{"compound": "La-Pd-Pt compound La4PdPt3", "space_group": "Pmm2", "method": "r²SCAN", "permittivity at 633 nm (ε1)": 2.5, "permittivity at 633 nm (ε2)": 14}
{"compound": "Ru-Rh-Pd compound RuRh2Pd", "space_group": "R-3m", "method": "r²SCAN", "bulk modulus [GPa]": 262}
{"compound": "silver cobalt fluoride (AgCoF3)", "space_group": "C2/m", "method": "HSE06", "calculated band gap [eV]": 2.76}
{"compound": "AlC3N3Cl6", "space_group": "P-1", "method": "r2SCAN+rVV10", "electrons per atom (filled shells, Cl 3p)": 5.2, "band centre from the valence band top (filled shells, Cl 3p) [eV]": -1.82}